Simulation summary

TiNiSb (F-43m), (110) surface, 8.3 Å film / HSE06 / density of states within about 0.2 eV of the Fermi level: 0.356 states/eV per atom
PtTa (Pmma, #51), aluminum substitutional on platinum, 1 of 16 replaced / r²SCAN / substitution energy: 0.77 eV
RhAg2Cl6 (R-3, #148) / rVV10 (remark: without LO-TO splitting) / highest zone-center phonon frequency: 297 cm-1
Sn2Al2La3 (Immm, #71), (100) surface plane, slab thickness = 6.6 Å / r²SCAN / work function: 3.46 eV